| compound | space group | functional | result | experiment |
|---|---|---|---|---|
| KNiRuO₄ | P1̄, triclinic | PBE+U | formation energy -1.42 eV/atom | - |
| Li2PbO2 | Pmn21 | r²SCAN | volume 13.8 Å³/atom | - |
| ZrTe3 | P21/m | vdW-DF-cx | theoretical band gap 0.00 eV | band gap = 0 eV (monoclinic, a metal, no gap) |
| ScHBr | R-3m | r2SCAN+rVV10 | formation energy -1.34 eV/atom | - |
| Mg₃MnN | Pm3̄m, cubic | r²SCAN | formation energy -0.18 eV/atom | - |
| KMgCrF6 | R-3m | r2SCAN+U | volume 13.3 Å³/atom | - |
| CdZnSiTe4 | I-4 | HSE | theoretical least direct gap 1.93 eV | - |
| CoCr₅S₈ | I4̄m2, tetragonal | r²SCAN | lead of the lowest order, collinear or not, over parallel spins 47 meV per magnetic atom | - |
| Rb₂WBr₆ | I4/mmm, tetragonal | r²SCAN | theoretical least direct gap 0.24 eV | - |
| Ag₂BaGeSe₄ | I222, orthorhombic | r2SCAN+rVV10 | density 5.84 g/cm³; energy above competing phases -22 meV/atom; cohesive energy 3.77 eV/atom | density = 5.687 g/cm³ (orthorhombic, calculated from X-ray cell) |
| GeMo2Si3N8 | Pm | r²SCAN | formation energy -0.91 eV/atom | - |
| KCrSn₂O₆ | P6₃/mcm, hexagonal | r²SCAN | largest atomic moment 2.44 μB; magnetisation 0.00 T; lead of parallel spins over the best other order -12 meV per magnetic atom | - |